First-principles data

When ZrTe3(40-1) surface (C2/m) is calculated with r2SCAN+D4 (remark: perhaps lowered by a distortion), the surface energy is 0.22 J/m^2.
When ScPSe (Pnma) is calculated with r²SCAN, the bulk modulus K is 83 GPa.
We ran r2SCAN+rVV10 on NaSbO2(OH)2 (C2/c) and found that its shear elastic modulus is 27 GPa and its E is 70 GPa.
When Li2MoN2 (P63/mmc) is calculated with r2SCANh, the magnetic moment per atom is 0.00 μ_B/atom.